Computed values

Formula, Symmetry, Case, Functional, Remark, Result
Ta₂PdTe₆, C2/m, "neutral Te vacancy (V(Te)) (site 1 of 3), 27-atom simulation cell", SCAN+rVV10, -, density of states within about 0.4 eV of the Fermi energy 0.376 states/eV per atom
Nb₃Te₄, P6₃/m, -, r2SCAN+SOC, -, density of states within about 0.4 eV of the Fermi energy 0.411 states/eV per atom
SnZnNbTi, Pmmm, "neutral Sn vacancy (V(Sn)), 32-atom simulation cell", r2SCAN, -, density of states within about 0.4 eV of the Fermi energy 0.546 states/eV per atom
AuPdCa₂, P4/mmm, "Cd atom occupying a Ca lattice site (Cd(Ca)), substituted fraction x = 1/16", r2SCAN, -, density of states within about 0.4 eV of the Fermi energy 0.407 states/eV per atom
Sc4SnC2Se, P-6m2, "neutral Sn-on-Se antisite, 32-atom cell", revTPSS, -, density of states within about 0.4 eV of the Fermi energy 0.298 states/eV per atom
CuRh2Se4, I41/amd, "Pt substituting for Rh, 1 in 8", PBEsol, -, density of states within about 0.4 eV of the Fermi energy 0.417 states/eV per atom
Ni₇CoSi₂Ge₂, Pm, -, LDA, -, density of states within about 0.4 eV of the Fermi energy 0.451 states/eV per atom
Pd4S, P-421c, -, r2SCAN, -, density of states within about 0.4 eV of the Fermi energy 0.570 states/eV per atom; G_VRH 40.13 GPa; VRH Young's modulus 111.0 GPa; c11 230.2 GPa; c12 119.6 GPa; c13 130.1 GPa
GaCo₈Mn₄Si₃, R3̄m, "neutral Co vacancy (V(Co)) (site 3 of 4), 48-atom simulation cell", PBEsol, -, density of states within about 0.4 eV of the Fermi energy 0.451 states/eV per atom; spin polarization ratio near the Fermi energy 69.46 %; total magnetic moment per cell 54 μ_B; largest single-site spin moment (m_max) 2.919 μ_B
Ir2Si, Pnma, "Ge substituting for Si, 1 in 8", r2SCAN, -, density of states within about 0.4 eV of the Fermi energy 0.455 states/eV per atom
RhIr₃Sr₂, R3̄m, "Na atom occupying a Sr lattice site (Na(Sr)), substituted fraction x = 1/8", r2SCAN, -, density of states within about 0.4 eV of the Fermi energy 0.888 states/eV per atom
Ir₁₁TaNb₄, P4/mmm, middle pair, PBEsol, -, density of states within about 0.4 eV of the Fermi energy 0.528 states/eV per atom; pairwise interaction energy ΔE_int (positive = repulsive) -0.249 eV
ordered W₀.₅Mo₀.₅, R3, "neutral W vacancy (V(W)) (14-fold site), 32-atom simulation cell", HSE03, -, density of states within about 0.4 eV of the Fermi energy 0.472 states/eV per atom
Zn₂AgSc, Fm3̄m, "Lu atom occupying a Sc lattice site (Lu(Sc)), substituted fraction x = 1/8", SOGGA11, -, density of states within about 0.4 eV of the Fermi energy 0.436 states/eV per atom
Sn₂AlCu₇Pd₂, Imm2, -, HSE06, -, density of states within about 0.4 eV of the Fermi energy 0.262 states/eV per atom
RuSc₆P₂, P31m, -, r2SCAN, -, density of states within about 0.4 eV of the Fermi energy 0.965 states/eV per atom
RuI3, P-31m, -, r2SCAN+rVV10, -, density of states within about 0.4 eV of the Fermi energy 0.856 states/eV per atom; spin polarization ratio near the Fermi energy -51.21 %; largest single-site spin moment (m_max) 0.636 μ_B
Nb₅Se₄, I4/m, "Re atom occupying a Nb lattice site (Re(Nb)) (7-fold site), substituted fraction x = 1/15", HSE06, -, density of states within about 0.4 eV of the Fermi energy 0.412 states/eV per atom
RhSnBaGe₂, Fmm2, -, rev-vdW-DF2, -, density of states within about 0.4 eV of the Fermi energy 0.434 states/eV per atom
Mg4Rh2AuCu, R-3m, "Sn substituting for Mg (14-fold site), 1 in 16", HSE12s, -, density of states within about 0.4 eV of the Fermi energy 0.329 states/eV per atom
CuIrO₄, I4₁md, -, optB86b-vdW+U, -, density of states within about 0.4 eV of the Fermi energy 0.533 states/eV per atom
NaCl-type neptunium phosphide, -, "Se atom occupying a P lattice site (Se(P)), Se doping level: 25%", PBEsol, -, density of states within about 0.4 eV of the Fermi energy 2.995 states/eV per atom; spin polarization ratio near the Fermi energy 84.39 %; total magnetic moment per cell 15.01 μ_B; largest single-site spin moment (m_max) 3.298 μ_B
Ti2TaNbC4, Pmm2, "P substituting for C (site 4 of 4), 1 in 16", optB88-vdW, -, density of states within about 0.4 eV of the Fermi energy 0.325 states/eV per atom
Heusler AlCu₂Hf, -, "neutral Al vacancy (V(Al)), 32-atom simulation cell", HSE06, -, density of states within about 0.4 eV of the Fermi energy 0.252 states/eV per atom
In₃AgAuPdY₃, P3, "neutral Y vacancy (V(Y)), 27-atom simulation cell", HSE06, doubtful, density of states within about 0.4 eV of the Fermi energy 0.422 states/eV per atom
Ca3La3Pd4, C2, "neutral La vacancy (site 1 of 2), 30-atom cell", r2SCAN, -, density of states within about 0.4 eV of the Fermi energy 0.624 states/eV per atom
δ-Pd2Al3, P-3m1, "Cu substituting for Al (11-fold site), 11.1% Cu", optB88-vdW, -, density of states within about 0.4 eV of the Fermi energy 0.310 states/eV per atom
Ba2TiTaO6, Fm-3m, "W substituting for Ta, 1 in 4", WC, -, density of states within about 0.4 eV of the Fermi energy 0.236 states/eV per atom
RhNbP, Pnma, -, r2SCAN, -, density of states within about 0.4 eV of the Fermi energy 0.583 states/eV per atom
ZrNi2Si2, I4/mmm, "Ir substituting for Si, 1 in 10", vdW-DF-C09, -, density of states within about 0.4 eV of the Fermi energy 0.626 states/eV per atom
RhCo7, P-6m2, "Ir substituting for Co (site 1 of 3), 1 in 21", PBEsol, -, density of states within about 0.4 eV of the Fermi energy 1.193 states/eV per atom; spin polarization ratio near the Fermi energy -15.79 %; total magnetic moment per cell 34.27 μ_B; largest single-site spin moment (m_max) 1.728 μ_B
VTaHfC₂, R3m, "neutral Hf vacancy (Vac(Hf)), 35-atom simulation cell", r2SCAN+D3(BJ)-ATM, -, density of states within about 0.4 eV of the Fermi energy 0.462 states/eV per atom